{"compound": "Pb4SeTe3", "space_group": "P4/mmm", "system": "+1.5% biaxial strain in the (110) plane", "method": "GGA-PBEsol", "strain energy [meV per atom]": 5.627, "average in-plane stress (tensile positive) [GPa]": 1.783}
{"compound": "Cs2Mg2PBi", "space_group": "P4mm", "method": "r²SCAN", "remark": "doubtful: two programs disagree under PBEsol", "average electron effective mass [m₀]": 0.38}